At the r2SCAN level, monoclinic Ir$_2$SnNa$_2$S$_6$ in C2/m shows a mean Bader basin volume (Na) of 9.7 Å³, a mean Bader basin volume (Sn) of 15.3 Å³, a mean Bader basin volume (Ir) of 15.9 Å³ and a mean Bader basin volume (S) of 26.2 Å³.

At the r2SCAN+rVV10 level, orthorhombic Ag$_2$CaSiSe$_4$ in I222 shows a mean Bader basin volume (Ag) of 21.5 Å³, a mean Bader basin volume (Ca) of 15.3 Å³, a mean Bader basin volume (Si) of 8.1 Å³ and a mean Bader basin volume (Se) of 31.0 Å³.

At the r2SCAN+rVV10 level, Ba2Ag4GeBi3 in P-4m2 shows a mean Bader basin volume (Ba) of 28.4 Å³, a mean Bader basin volume (Ag) of 23.4 Å³, a mean Bader basin volume (Ge) of 25.7 Å³ and a mean Bader basin volume (Bi) of 32.4 Å³.

At the r2SCAN level, tetragonal Co$_2$LaB$_2$ in I4/mmm shows a mean Bader basin volume (La) of 20.4 Å³, a mean Bader basin volume (Co) of 11.4 Å³ and a mean Bader basin volume (B) of 11.3 Å³.

At the r2SCAN level, rhombohedral Re$_6$Eu$_2$S$_{11}$ in R-3c shows a mean Bader basin volume (Eu) of 20.8 Å³, a mean Bader basin volume (Re) of 13.3 Å³ and a mean Bader basin volume (S) of 23.0 Å³.

According to r2SCAN, Heusler AlMnNi$_2$ has a mean Bader basin volume (Ni) of 15.4 Å³, a mean Bader basin volume (Mn) of 10.8 Å³ and a mean Bader basin volume (Al) of 6.3 Å³.

According to r2SCAN, delta-lithium metaaluminate has a mean Bader basin volume (Li) of 2.6 Å³, a mean Bader basin volume (Al) of 3.2 Å³ and a mean Bader basin volume (O) of 12.7 Å³.

At the r2SCAN+rVV10 level, triclinic C$_{14}$H$_{13}$N$_3$O$_2$ in P-1 shows a mean Bader basin volume (C) of 9.7 Å³, a mean Bader basin volume (H) of 6.2 Å³, a mean Bader basin volume (O) of 15.4 Å³ and a mean Bader basin volume (N) of 15.3 Å³.

At the r2SCAN level, trigonal Cr$_5$Se$_8$ in P-3m1 shows a mean Bader basin volume (Cr) of 10.5 Å³ and a mean Bader basin volume (Se) of 26.4 Å³.

According to r2SCAN, rhombohedral Cu$_2$Ni$_7$Ca$_3$ in R-3m has a mean Bader basin volume (Ca) of 12.4 Å³, a mean Bader basin volume (Ni) of 15.4 Å³ and a mean Bader basin volume (Cu) of 13.7 Å³.

At the r2SCAN+rVV10 level, orthorhombic C₃H₇CdNO₆ in Pna2₁, #33 shows a mean Bader basin volume (N) of 15.1 Å³, a mean Bader basin volume (H) of 4.2 Å³, a mean Bader basin volume (Cd) of 14.5 Å³, a mean Bader basin volume (C) of 6.1 Å³ and a mean Bader basin volume (O) of 15.9 Å³.

According to r2SCAN, Cs3AgF5 in P4/mbm has a mean Bader basin volume (Cs) of 34.7 Å³, a mean Bader basin volume (Ag) of 20.6 Å³ and a mean Bader basin volume (F) of 17.1 Å³.

At the r2SCAN level, tetragonal AgCuSrSi$_2$ in I-4m2 shows a mean Bader basin volume (Sr) of 17.6 Å³, a mean Bader basin volume (Cu) of 15.9 Å³, a mean Bader basin volume (Ag) of 20.2 Å³ and a mean Bader basin volume (Si) of 20.1 Å³.

At the r2SCAN level, tetragonal Al$_2$Au$_4$Mn in I4/mmm shows a mean Bader basin volume (Mn) of 10.7 Å³, a mean Bader basin volume (Au) of 24.4 Å³ and a mean Bader basin volume (Al) of 6.7 Å³.

According to r2SCAN+U, monoclinic NpAc$_2$O$_5$ in C2/c has a mean Bader basin volume (Ac) of 22.8 Å³, a mean Bader basin volume (Np) of 17.4 Å³ and a mean Bader basin volume (O) of 15.9 Å³.

According to r2SCAN, CaPbLa2O6 in R3 has a mean Bader basin volume (Ca) of 11.4 Å³, a mean Bader basin volume (Pb) of 14.0 Å³, a mean Bader basin volume (La) of 19.6 Å³ and a mean Bader basin volume (O) of 15.1 Å³.

At the r2SCAN level, rhombohedral Rh$_3$CrNa$_4$S$_8$ in R-3m shows a mean Bader basin volume (Na) of 9.0 Å³, a mean Bader basin volume (Cr) of 9.8 Å³, a mean Bader basin volume (Rh) of 14.3 Å³ and a mean Bader basin volume (S) of 24.3 Å³.

At the r2SCAN+rVV10 level, hexagonal MnLa$_6$Te$_2$ in P-62m shows a mean Bader basin volume (La) of 29.7 Å³, a mean Bader basin volume (Mn) of 30.4 Å³ and a mean Bader basin volume (Te) of 39.0 Å³.

At the r2SCAN level, hexagonal CdBiAgF$_6$ in P-6 shows a mean Bader basin volume (Ag) of 18.2 Å³, a mean Bader basin volume (Bi) of 14.9 Å³, a mean Bader basin volume (Cd) of 13.2 Å³ and a mean Bader basin volume (F) of 11.9 Å³.

According to r2SCAN, tetragonal ZnCu$_3$Ti$_8$ in P4/mmm has a mean Bader basin volume (Ti) of 13.3 Å³, a mean Bader basin volume (Cu) of 18.2 Å³ and a mean Bader basin volume (Zn) of 19.2 Å³.

At the r2SCAN level, orthorhombic Cu$_2$IrNi$_3$ in Fddd shows a mean Bader basin volume (Ni) of 10.6 Å³, a mean Bader basin volume (Ir) of 16.5 Å³ and a mean Bader basin volume (Cu) of 10.5 Å³.

According to r2SCAN, orthorhombic Sn$_6$NiLu$_2$ in Cmmm has a mean Bader basin volume (Lu) of 16.7 Å³, a mean Bader basin volume (Ni) of 14.9 Å³ and a mean Bader basin volume (Sn) of 27.0 Å³.

According to r2SCAN, tetragonal Ga$_7$ZnBa$_2$ in P-4m2 has a mean Bader basin volume (Ba) of 26.0 Å³, a mean Bader basin volume (Zn) of 19.1 Å³ and a mean Bader basin volume (Ga) of 21.5 Å³.

According to r2SCAN, monoclinic GaZnBa in C2/m has a mean Bader basin volume (Ba) of 30.1 Å³, a mean Bader basin volume (Zn) of 25.4 Å³ and a mean Bader basin volume (Ga) of 26.1 Å³.

At the r2SCAN+rVV10 level, monoclinic InCs$_3$S$_3$ in C2/m shows a mean Bader basin volume (Cs) of 39.8 Å³, a mean Bader basin volume (In) of 19.2 Å³ and a mean Bader basin volume (S) of 38.5 Å³.

At the r2SCAN level, monoclinic Zn$_2$Cu$_3$Ni$_4$ in C2/m shows a mean Bader basin volume (Ni) of 11.5 Å³, a mean Bader basin volume (Cu) of 11.2 Å³ and a mean Bader basin volume (Zn) of 10.8 Å³.

At the r2SCAN level, tetragonal AlZn$_4$Mg$_3$Sr$_2$ in P-4m2 shows a mean Bader basin volume (Sr) of 21.3 Å³, a mean Bader basin volume (Mg) of 9.7 Å³, a mean Bader basin volume (Zn) of 34.4 Å³ and a mean Bader basin volume (Al) of 23.1 Å³.

At the r2SCAN level, tetragonal Sn$_2$AgLi$_2$ in I4$_1$/amd shows a mean Bader basin volume (Li) of 4.0 Å³, a mean Bader basin volume (Ag) of 27.7 Å³ and a mean Bader basin volume (Sn) of 34.8 Å³.

According to r2SCAN+rVV10, triclinic C$_{16}$H$_{20}$CoO$_{10}$ in P-1 has a mean Bader basin volume (Co) of 9.2 Å³, a mean Bader basin volume (H) of 4.4 Å³, a mean Bader basin volume (C) of 9.1 Å³ and a mean Bader basin volume (O) of 15.1 Å³.

At the r2SCAN level, orthorhombic Sc$_4$As$_3$Se in Cmmm shows a mean Bader basin volume (Sc) of 11.1 Å³, a mean Bader basin volume (As) of 30.0 Å³ and a mean Bader basin volume (Se) of 29.3 Å³.

At the r2SCAN level, hexagonal YSrSi$_4$N$_7$ in P6$_3$mc shows a mean Bader basin volume (Sr) of 17.3 Å³, a mean Bader basin volume (Y) of 11.9 Å³, a mean Bader basin volume (Si) of 3.4 Å³ and a mean Bader basin volume (N) of 15.9 Å³.

According to r2SCAN+rVV10, monoclinic C$_7$H$_{19}$Cl$_2$N$_3$OPtS in Cc has a mean Bader basin volume (N) of 11.5 Å³, a mean Bader basin volume (H) of 6.3 Å³, a mean Bader basin volume (Pt) of 22.4 Å³, a mean Bader basin volume (C) of 8.9 Å³, a mean Bader basin volume (O) of 17.4 Å³ and a mean Bader basin volume (S) of 10.1 Å³.